We ran r2SCAN on r2SCAN+rVV10 geometries on an unsupported (110) nanosheet comprising 6 cationic layers of t-HfO2 (P42/nmc) (indexing cell 3.6 Å × 3.6 Å × 5.2 Å, HCl uptake of 2 per 26 Å² per side) (remark: not checked against measurements; it may have no barrier to the lower form; only metastable) and found that its surface energy (mean of both faces, relative to the crystal and free HCl at 0 K) is 0.04 J/m² and its energy relative to the bulk monoclinic (P21/c) phase and free HCl at 0 K is 159.8 meV per cation. When a free-standing (111) film of 5 cation layers cut from cubic P-43m ZrO2 (in-plane lattice relaxed, with areas as cut, bare, held to its symmetry) is calculated with one-shot HSE06 on r2SCAN+rVV10 orbitals and geometries (remark: not checked against measurements; keeps its phase only while its symmetry is held), the surface energy (mean of both faces) is 0.93 J/m² and the energy relative to the bulk monoclinic (P21/c) phase is 388.8 meV per cation.